DFT results

- ScNiAl₂ [Cmcm]: r²SCAN plasma energy in r2SCAN 4.07 eV, resistivity at 300 K of a square wire 8 nm wide in r2SCAN 21.3 μΩ cm, phonon-limited resistivity at 77 K by Ziman's formula in r2SCAN 1.83 μΩ cm, Drude lifetime of the electrons at 300 K in r2SCAN 17.3 fs, rise of the phonon-limited resistivity with temperature at 300 K in r2SCAN 0.389 % per K, ratio of the highest to the lowest resistivity by direction 2.12
- Sc9Mg3O2 [P-3m1]: r2SCAN+rVV10 ratio of the second-greatest to the greatest of the three principal plasma energies 1, share of sunlight that a flat surface absorbs 46 %, transmittance of daylight through a film 10 nm thick 34 %, plasmonic quality −ε1/ε2 at 1550 nm 0.07, reflectance at 1550 nm 64 %, contrast of the reflectance between polarisations at 1550 nm 2 points
- Sr₂Cu₃O₄Cl₂ [I4/mmm]: r²SCAN calculated least direct gap 1.25 eV, calculated band gap with spin-orbit coupling 0.18 eV
- Y₂Zr₂N₃ [C2/m]: r2SCAN with the coupling to phonons Sommerfeld coefficient γ in r2SCAN, with any correction for spin-orbit coupling 7.37 mJ/(mol K²)
- NaReF₆ [P4₂/mcm]: HSE calculated least direct gap 1.93 eV
- MoSi2-type Ti2Zn [I4/mmm]: r²SCAN formation energy -0.2 eV per atom
- Y₃SnSe₂ [C2/c]: r2SCAN, for the best-conducting or the mean polarisation (remark: above a zero of ε1 at 1.13 eV that is too damped to count) energy of the lowest plasmon for the best-conducting or the mean polarisation 14.95 eV
- Mn₅GeB₂ [I4/mcm]: r2SCAN, with independent particles film's extinction coefficient k at 248 nm 2.29, film's refractive index n at 248 nm 2.16